Computed values

formula & symmetry & case & functional & work function [eV] \\
\hline
Ca2Pt2Ga & C2/c & (110) surface & DFT-LDA & 2.76 \\
O1 Sc2 Zn1(10-11) & No. 166 & - & r2SCAN meta-GGA & 3.45 \\
Ir1 Ni2 V1(212) & No. 123 & - & r2SCAN meta-GGA & 4.85 \\
Mg5 Pt10 Si16(110) & No. 216 & - & r2SCAN meta-GGA & 4.39 \\
Ga1 Ni2 Y1(110) & No. 62 & NM calculation & r2SCAN+rVV10 & 4.10 \\
Pd6 Sc5 Y1(110) & No. 123 & - & r2SCAN meta-GGA & 3.48 \\
Ni4 Pt1 U1(100) & No. 216 & - & r2SCAN meta-GGA & 4.70 \\
Be2 Mn1 Si1(11-20) & No. 160 & - & r2SCAN meta-GGA & 4.81 \\
In1 Nb1 Ni2(331) & No. 225 & NM calculation & r2SCAN meta-GGA & 4.51 \\
As2 Cu4 Sr1(10-17) & No. 166 & - & r2SCAN meta-GGA & 4.06 \\
YNiSi2 & Cmcm & (131) surface, no spin & r2SCAN meta-GGA & 4.04 \\
Ag6 Al1 Li2(110) & No. 136 & - & r2SCAN meta-GGA & 3.82 \\
Co1 Pd1 V6(211) & No. 200 & - & r2SCAN meta-GGA & 4.02 \\
Se1 Si2(001) & No. 59 & - & r2SCAN meta-GGA & 4.80 \\
C3 O2 Ti6(131) & No. 12 & - & r2SCAN meta-GGA & 3.15 \\
B2 RhGa(100) & - & - & r2SCAN meta-GGA & 4.38 \\